| compound | case | theory | remark | result |
|---|---|---|---|---|
| beta-Si₃N₄ | Pt substituting for Si (PtSi), charge state 0 | r2SCAN | - | N Bader charge (one atom, 1.9 Å from the defect center) -1.75 e; average partial charge from Bader analysis of 2 nitrogen atoms 2.0 Å away from the defect center -1.88 e; N Bader charge (one atom, 2.1 Å from the defect center) -1.87 e; N Bader charge (one atom, 2.5 Å from the defect center) -2.16 e; Si Bader charge (one atom, 2.7 Å from the defect center) 3.08 e; average partial charge from Bader analysis of 2 silicon atoms 2.9 Å away from the defect center 3.08 e |
| α-cristobalite SiO₂(101) surface with 4.9 single silanol groups per nm² | N atom (bonded to 2 C and Ga; accepting an H bond from O; one of 2 alike) of intact adsorbed Ga(NMe2)3, coverage 0.61 × 10¹⁴ cm⁻² | r2SCAN on r2SCAN+rVV10 geometries | at best metastable, as a reacted form is lower | ground-state q_Bader(N) -1.27 e; Bader charge on N in the core-hole state, including the charge of the hole -1.19 e; gain in QTAIM electron population of the adsorbate due to the core hole (exaggerates the charge transfer) 0.13 |